Q: What does DFT (PBEsol) give for a tin atom occupying an aluminum lattice site in AlZr<sub>3</sub>C<sub>2</sub> MAX phase (sublattice concentration 1/6)?
A: The substitution energy is -1.01 eV.

Task: estimate the DFT (PBEsol) result for a manganese atom occupying a cobalt lattice site in orthorhombic CoGd<sub>2</sub>BaO<sub>5</sub> (No. 71) (sublattice concentration 1/4).
Answer: substitution energy -1.18 eV

Task: estimate the DFT (PBEsol) result for a tin atom occupying a tantalum lattice site (site 1 of 2) in monoclinic MoTa<sub>2</sub>Zr<sub>2</sub>C<sub>5</sub> (No. 8) (sublattice concentration 1/6).
Answer: substitution energy 5.56 eV

Q: What does HSE06 hybrid DFT give for a lead atom occupying an antimony lattice site (next to 2 Y and 4 Zr) in tetragonal ZrY<sub>2</sub>Sb<sub>3</sub> (No. 139) (sublattice concentration 1/15)?
A: The substitution energy is 0.93 eV.

Q: What does r2SCAN+rVV10 give for an iron atom occupying a ruthenium lattice site in tetragonal Ni<sub>2</sub>RuW (No. 119) (sublattice concentration 1/8) (remark: doubtful: it includes the strain energy of another functional's geometry)?
A: The substitution energy is 0.44 eV.

Q: What does r2SCAN+SOC give for a tungsten atom occupying a tantalum lattice site (15-fold site) in rhombohedral Ni<sub>6</sub>Ta<sub>7</sub> (No. 166) (sublattice concentration 1/28) (remark: doubtful: it includes the strain energy of another functional's geometry)?
A: The substitution energy is 0.56 eV.

Q: What does DFT (PBEsol) give for a boron atom occupying a germanium lattice site in LiNbO3-type zinc metagermanate (No. 161) (sublattice concentration 1/8)?
A: The substitution energy is 0.86 eV.

Q: What does r2SCAN meta-GGA give for a tin atom occupying a vanadium lattice site in rhombohedral AlVSc<sub>2</sub>O<sub>6</sub> (No. 146) (sublattice concentration 1/4)?
A: The substitution energy is 3.32 eV.